With r2SCAN meta-GGA, we obtain for Ru$_{50}$Re$_{9}$Ca (Pm) a bulk modulus B$_{0}$ of 329 GPa.
With DFT (PBEsol), we obtain for ZnPdBa (P6$_{3}$/mmc) a bulk modulus B$_{0}$ of 50 GPa.
Calculations on Ru2Ta3O10 (P42/mnm) with r2SCAN meta-GGA yield a bulk modulus B$_{0}$ of 262 GPa.
Calculations on Rb3NdSb2O6 (P-3m1) with r2SCAN meta-GGA yield a bulk modulus B$_{0}$ of 39 GPa.